- IrSi [P213]: PBE lowest zone-centre optic mode frequency (negative when imaginary) 111.9 1/cm
- MnSrSi2 [I4/mmm]: PBE D(E) averaged from about 0.2 eV below to about 0.2 eV above EF 0.656 states/eV per atom, spin polarization near the Fermi level -29.54 %, maximum atom-resolved spin moment 2.203 Bohr magnetons